First-principles data

Crystal & Case & Theory & Remark & Result \\
\hline
aminated monoclinic HfO2(001) surface with 3.8 NH2 and 3.8 OH groups per nm² (all in bridging sites) & reaction SiMe3(NMe2) → SiMe3* + NMe2* (SiMe3(NMe2) = (dimethylamino)trimethylsilane), 1.06 nm² cell & ωB97M-V//r²SCAN+rVV10 & r2SCAN+rVV10 missed its lab check on barriers; the slab has a lower form & activation barrier (from the adsorbed state) 0.89 eV; transition-state energy (relative to the separated reactants) 0.12 eV \\
OH-terminated α-cristobalite SiO2(101), 4.9 single SiOH/nm² & reaction O-SiMe3* + Hf(NEtMe)4 → O-Hf(NEtMe)3* + SiMe3(NEtMe) (inhibitor's displacement; following O-H* + SiMe3(NMe2) → O-SiMe3* + HNMe2; the grafted Si is bonded to one O of the surface), 1.63 nm² cell & rev-vdW-DF2//r²SCAN+rVV10 & not checked against measurements; a higher saddle may lie on the way & activation barrier (from the adsorbed state) 2.41 eV; transition-state energy (relative to the separated reactants) 1.42 eV \\
otherwise clean Si(001)-(2×1) surface & reaction Br* + H* → HBr(g) (recombinative desorption) at facing atoms of two dimer rows (Si-Br and Si-H), 2.36 nm² cell & RPBE//r²SCAN+rVV10 & r2SCAN+rVV10 missed its lab check on barriers; a spin crossing wasn't calculated; a state with two lone dangling bonds may have a lower, spin-polarized form; no saddle was found & activation barrier 1.99 eV \\
a-Si3N4 surface bearing 4.3 NH2 groups and 4.3 NH groups per nm² & reaction butanal → C4H8O* (in which the surface's Si-N bond parts), 1.16 nm² cell & rev-vdW-DF2//r²SCAN+rVV10 & r2SCAN+rVV10 missed its lab check on barriers; its edge-sharing tetrahedra may be unusually reactive; one patch of a glass that a learned potential made; the slab has a lower form & activation barrier (from the adsorbed state) 0.74 eV; transition-state energy (relative to the separated reactants) 0.12 eV \\
otherwise clean Si0.5Ge0.5(001)-2×1, strained to the lattice of Si (−2.0%) & reaction H* + H* → H2(g) (recombinative desorption) at neighbouring atoms of two dimers in one row (Ge-H and Ge-H), 2.36 nm² cell & rev-vdW-DF2//r²SCAN+rVV10 & r2SCAN+rVV10 missed its lab check on barriers; a state with two lone dangling bonds may have a lower, spin-polarized form; one random arrangement of the alloy & activation barrier 1.19 eV; reverse barrier (from the adsorbed products) 0.61 eV \\
amorphous Al2O3 surface bearing 7.2 OH groups per nm² & reaction Ru(PhEt)(Et-chd) → Ru(PhEt)* + Et-chd (Ru(PhEt)(Et-chd) = (1-ethyl-1,4-cyclohexadiene)(ethylbenzene)ruthenium), 1.11 nm² cell & HSE06-D3(BJ)//r²SCAN+rVV10 & r2SCAN+rVV10 missed its lab check on barriers; a lower path may exist; from a constrained structure, not a true saddle; one patch of a glass that a learned potential made; the slab has a lower form & activation barrier (from the adsorbed state) 2.61 eV; transition-state energy (relative to the separated reactants) 1.25 eV \\
organosilicate glass (SiCOH) with one methyl group to three Si (modelled as Si30C10O55H30) & reaction Si-O + H2 → Si-H + H-O of one molecule with one Si-O bond, at the bond with the lowest transition state found & PBE0-D3(BJ) on r²SCAN+rVV10 geometries & barely checked against measurements; the glass is a bond-switching model; probably about 0.2 eV too low, to judge by coupled cluster on molecules & activation barrier (from the molecule's lowest state beside the bond) 2.17 eV \\
H-covered Ge(110) & reaction Ge2H6(g) + H* → GeH3* + GeH4(g) (exchange with a surface group; the molecule's Ge atom gives one of its own H atoms to the leaving group, and takes the surface's) at a surface Ge atom, 1.36 nm² cell & HSE06-D3(BJ)//r²SCAN+rVV10 & not checked against measurements & activation barrier (from the adsorbed state) 1.56 eV; transition-state energy (relative to the separated reactants) 1.19 eV; reverse barrier (from the adsorbed products) 1.75 eV; overall barrier (largest rise from any state to a later one, desorption included) 1.56 eV \\
hydroxylated m-ZrO2(-111) surface (4.5 bridging OH/nm²) & reaction Mo(C6H6)2 → Mo(C6H6)* + C6H6, 1.33 nm² cell & rev-vdW-DF2//r²SCAN+rVV10 & r2SCAN+rVV10 missed its lab check on barriers; a lower path may exist; from a constrained structure, not a true saddle & activation barrier (from the adsorbed state) 2.17 eV \\
bare W(110) & reaction C6H13S* → C6H13* + S* at a full inhibitor layer of hexanethiol (bound by HexSH → C6H13S* + ½ H2; 6.1 per nm²), 1.48 nm² cell & r²SCAN+rVV10 & this method missed its lab check on layers' densities and losses; the reference surface relaxed to a lower form & activation barrier 0.51 eV \\
Hf2Si2O5N2 in the amorphous state & reaction Si-O + H2O → Si-OH + H-O of one molecule with one Si-O bond, at one 1.59 Å bond picked as typical, with the attacked Si bonded to 3 O and 1 N, and the leaving O to 2 Si at an angle of 171° to the bond & r²SCAN+rVV10 & barely checked against measurements; a learned potential made the glass; other bonds change too; probably about 0.2 eV too low, to judge by coupled cluster on molecules; the search is unsure in glasses with a metal; the highest of 2 saddles; includes the molecule's move from another atom, where it may react more easily; the attacked bond doesn't fully break; a higher saddle may lie on the way & activation barrier (from the molecule's lowest state beside the bond) 2.82 eV \\